{"compound": "Re2SSe2Te", "space_group": "P-1", "method": "GW (G₀W₀@r²SCAN)", "computed band gap Eg [eV]": 1.4}
{"compound": "Hf5Ru4Ni", "space_group": "P4/mmm", "system": "(110) surface, 6.8 Å film", "method": "GGA-PBEsol", "computed band gap Eg [eV]": 0.0}